Calculated properties

Task: estimate the r²SCAN+rVV10 result for monoclinic CdTe2Zn in Cm, monoclinic.
Answer: bulk modulus B 47 GPa

Q: What does DFT (r2SCAN) give for cubic AlV3 in Pm-3n, cubic?
A: The interband ε_2 at 3 eV is 19 and the interband ε_2 at 5 eV is 9.2.

Q: What does r²SCAN+rVV10 give for triclinic C17H14Cu2I2NP in P-1, triclinic?
A: The hydrostatic pressure coefficient of the energy gap is -172 meV/GPa, the computed dE_g/d ln V is 1.63 eV and the B is 9.5 GPa.

Q: What does DFT (r2SCAN) give for rhombohedral Al4Pt2Rh in R-3m, rhombohedral?
A: The 4d-projected local density of states at the Fermi level per eV per rhodium atom is 0.14, the 5d-projected local density of states at the Fermi level per eV per platinum atom is 0.061 and the 3p-projected local density of states at the Fermi level per eV per aluminum atom is 0.11.

Task: estimate the DFT (r2SCAN) result for tetragonal MoNb5Ta2 in I4/mmm, tetragonal.
Answer: density of states at the Fermi level with spin-orbit coupling 1.23 per eV per atom

Task: estimate the r²SCAN+rVV10 result for C14H12BF2NO2 in Cc.
Answer: distance to the convex hull 203 meV per atom, E_coh per atom 5.24 eV/atom and mass per unit volume 1.52 g/cm^3

Task: estimate the DFT (r2SCAN) result for tetragonal AgCu4La5 in P4/mmm, tetragonal.
Answer: CIE L* 77, color coordinate a* -2, b* -1 and chroma (C*_ab) 2

Q: What does r²SCAN shifted to the HSE06 gap give for triclinic As4O20Zr3 in P-1, triclinic?
A: The threshold energy for direct absorption of 1 per micrometer is 3.24 eV, the computed absorption onset relative to the band gap is 0.08 eV, the threshold energy for direct absorption of 10 per micrometer is 6.88 eV, the absorption coefficient at 589 nm from direct transitions is 0.00 per μm and the ideal solar cell efficiency for a 0.5 μm thick absorber with direct absorption only is 2.1 %.

Q: What does DFT (r2SCAN) give for cubic GdNbO6Ra2 in Fm-3m, cubic?
A: The magnetisation μ_0M is 0.51 T.

Task: estimate the DFT (r2SCAN) result for cubic La4PdZn in F-43m, cubic.
Answer: ε′(633 nm) -15 and imaginary dielectric function ε_2(633 nm) 20

Task: estimate the DFT (r2SCAN) result for tetragonal BiP2Pd7 in I4/mmm, tetragonal.
Answer: E_f -0.42 eV/atom

Q: What does DFT (r2SCAN) give for rhombohedral AlPt3Sc2 in R-3m, rhombohedral?
A: The computed band gap E_g is 0.00 eV.

Q: What does DFT (r2SCAN) give for monoclinic CoMnSe3Tl in P21/m, monoclinic?
A: The avg. Bader charge (Tl) is 0.61 e, the avg. Bader charge (Co) is 0.72 e, the avg. Bader charge (Mn) is 1.16 e and the avg. Bader charge (Se) is -0.83 e.

Q: What does DFT (r2SCAN) give for monoclinic CoY2Zn2 in C2/m, monoclinic?
A: The bulk modulus B is 69 GPa.

Task: estimate the DFT (r2SCAN) result for orthorhombic SiV5 in Cmmm, orthorhombic.
Answer: avg. Bader vol. (V) 12.1 Å³ and avg. Bader vol. (Si) 17.8 Å³

Q: What does r²SCAN+rVV10 shifted to the HSE06 gap give for orthorhombic PbSe4Tm2 in Pnma, orthorhombic?
A: The refractive index at 589 nm for light polarized along a is 3.09, the refractive index n_b at 589 nm is 3.10 and the refractive index along the c axis at 589 nm is 3.10.

Q: What does DFT (r2SCAN) give for hexagonal BHf2In in P63/mmc, hexagonal?
A: The ρλ figure of merit along the worst transport axis is 39.7 ×10⁻¹⁶ Ω m².

Task: estimate the DFT (r2SCAN) result for orthorhombic Ga3InY4 in Pmm2, orthorhombic.
Answer: free-carrier plasma frequency 2.94 eV, square root of the mean-square Fermi velocity 3.89 ×10⁵ m/s, figure of merit ρ_0λ 23.6 ×10⁻¹⁶ Ω m², minimum plasma frequency 2.23 eV, Drude plasma energy (maximum over directions) 3.45 eV and ρ_0λ along the best axis 16.8 ×10⁻¹⁶ Ω m²

Task: estimate the r²SCAN+rVV10 result for Sr3AlP3 in Pnma.
Answer: elastic tensor component C11 70.1 GPa, elastic tensor component C12 33.6 GPa, elastic tensor component C13 28.6 GPa, elastic tensor component C22 105 GPa, elastic tensor component C23 26.7 GPa and elastic tensor component C33 82.1 GPa

Q: What does DFT (r2SCAN) give for monoclinic IrSbSc4 in P21/m, monoclinic?
A: The DOS(E_F) is 0.78 per eV per atom.

Q: What does DFT (r2SCAN) give for tetragonal CoPdPtV in I-4m2, tetragonal?
A: The EFG asymmetry parameter η at the Pd site is 0.00, the magnitude of the Pd quadrupole coupling constant is 110 MHz and the frequency of the uppermost Pd NQR line is 33.1 MHz.

Q: What does r²SCAN+U+rVV10 give for trigonal Cl6HgSbV in P312, trigonal?
A: The V local moment is 1.80 Bohr magnetons.

Task: estimate the DFT (r2SCAN) result for trigonal N2SeZr2 in P-3m1, trigonal.
Answer: magnitude of the N quadrupole coupling constant 0.387 MHz, frequency of the uppermost N NQR line 0.290 MHz, main component V_zz of the EFG tensor at Se 8.46 ×10²¹ V/m² and EFG asymmetry parameter η at the Se site 0.00

Task: estimate the r²SCAN+rVV10 result for Sc3HfBi4 in Cmmm.
Answer: ρλ figure of merit along the worst transport axis 25.4 ×10⁻¹⁶ Ω m²

Q: What does DFT (r2SCAN) give for LaAgZnAl2 in I-4m2?
A: The CIE L* is 78, the color coordinate a* is -1, the b* is -2 and the chroma (C*_ab) is 2.

Task: estimate the DFT (r2SCAN) result for orthorhombic Ni3PdV2 in Pmm2, orthorhombic.
Answer: 3d-projected local density of states at the Fermi level per eV per vanadium atom 1.19, 3d-projected local density of states at the Fermi level per eV per nickel atom 0.58 and 4d-projected local density of states at the Fermi level per eV per palladium atom 0.27

Task: estimate the DFT (r2SCAN) result for SrMg2GeSi in I4mm.
Answer: DOS(E_F) 0.22 per eV per atom

Task: estimate the r²SCAN+U+rVV10 result for trigonal Br6Cl2Fe2Pd in P-3, trigonal.
Answer: conduction-band effective mass parallel to the ab plane 2.4 mₑ and effective electron mass in the c direction 2.5 mₑ

Task: estimate the DFT (r2SCAN) result for trigonal Ba2NiSn6 in P-3m1, trigonal.
Answer: avg. Bader vol. (Ba) 28.5 Å³, avg. Bader vol. (Ni) 16.0 Å³ and avg. Bader vol. (Sn) 31.7 Å³

Q: What does r²SCAN+rVV10 give for monoclinic Cl3NaZn in C2/c, monoclinic?
A: The cell volume per atom is 24.9 A^3/atom.

Q: What does DFT (r2SCAN) give for orthorhombic In2RhZr in Cmcm, orthorhombic?
A: The interband ε_2 at 0.5 eV is 46, the interband ε_2 at 0.75 eV is 38, the interband ε_2 at 1 eV is 34, the interband ε_2 at 1.25 eV is 36, the interband ε_2 at 1.5 eV is 34 and the interband ε_2 at 2 eV is 26.

Task: estimate the DFT (r2SCAN) result for tetragonal Ge3La2Pt4Y in P-4m2, tetragonal.
Answer: platinum 5d occupation number per atom 9.0, barycentre of the filled part of the Pt 5d band referenced to the Fermi energy -3.72 eV, germanium 4s occupation number per atom 1.4, barycentre of the filled part of the Ge 4s band referenced to the Fermi energy -9.15 eV, germanium 4p occupation number per atom 2.9 and barycentre of the filled part of the Ge 4p band referenced to the Fermi energy -3.50 eV